Simulation summary

Within rev-vdW-DF2, SnTeS4 (space group P2/m) (+1.5% shear strain between [100] and [010]) is found to have an effective mass of electrons of 0.37 m_e.

Se4 Sr1 Y2 (space group #10) was studied in TASK, where its effective mass of electrons equals 0.48 m_e.

RbScS2 (space group P63/mmc) (on the lattice of CsScS2) was studied in HSE06, where its effective mass of electrons equals 0.67 m_e.

Ga1 In1 S3 (space group #160) was studied in r2SCAN+rVV10, where its effective mass of electrons equals 0.26 m_e.

Ca1 In2 O6 Sn1 (space group #148) was studied in PBEsol, where its effective mass of electrons equals 0.31 m_e.

Within r2SCAN+D3(BJ)-ATM, C10H10Cl2ZnN6O2 (space group #2) is found to have an effective mass of electrons of 4.34 m_e.

Within r²SCAN, YBiO4 (space group I41/amd) (-0.8% biaxial strain in the (001) plane) is found to have an effective mass of electrons of 0.30 m_e.

Bi2 O6 Se1 (space group #68) was studied in WC, where its effective mass of electrons equals 0.48 m_e.

Mn1 S4 Y2 (space group #227) (+3% [001] uniaxial strain, lateral dimensions fixed) was studied in rSCAN, where its effective mass of electrons equals 0.30 m_e.

Ag1 Ge1 In1 Se4 (space group #82) was studied in PBEsol, where its effective mass of electrons equals 0.09 m_e.

Within rVV10, He (space group Fm-3m) (at 4.5 GPa) is found to have an effective mass of electrons of 0.85 m_e.

Within LMBJ, β-SnS (space group Cmcm) (+1% biaxial strain in the (010) plane) is found to have an effective mass of electrons of 0.27 m_e. Experiment gives unstrained SnS (orthorhombic, Pnma) an electron mass of 0.45 m_e (density-of-states).